With rev-vdW-DF2, we obtain for the NH<sub>3</sub> adsorbate on the Rh(211) slab with a pre-existing adlayer of 1.7 Cp rings/nm² (A = 1.78 nm²) (remark: this method missed its lab check on clean surfaces; the search may have missed a lower arrangement of the layer; the clean surface's cell may differ in width) a change in adsorption energy relative to the clean surface (positive = weaker binding) of 0.21 eV.